Calculated properties

Compound, Symmetry, System, Functional, Calculated band gap Eg [eV]
Ti3NbC2, #166, -, HSE06, 0.00
ordered Mg0.8Hg0.2O, #87, -, DD-RSH-CAM, 3.06
Sn2PbSi5, #111, uniaxial strain ε = -1.5% along [001], PBEsol+SOC, 0.00
ordered Y2S2Te0.5Se0.5, #12, -, r²SCAN+D3(BJ), 2.10
WMo2SSe5, #8, -, DD-r²SCANH, 1.42
BaAg2Si2, I4/mmm, on the lattice of BaAg2Ge2, PBEsol, 0.00
Ca5Mg, #189, -, HISS+SOC, 0.00
ordered In0.25Al0.75Sb0.25As0.75, #156, -, r²SCAN+SOC, 0.73
La3Bi6SbAs2, #12, -, PBEsol, 0.00
HgGa4P4Te, #160, using the HgGa4P4Se cell parameters, GAM, 0.00
ScHfTaO6, P42nm, -, DD-r²SCANH, 5.82
BeHgZn2S4, #160, uniaxial strain ε = +0.75% along [1-100], DD-RSH-CAM, 2.47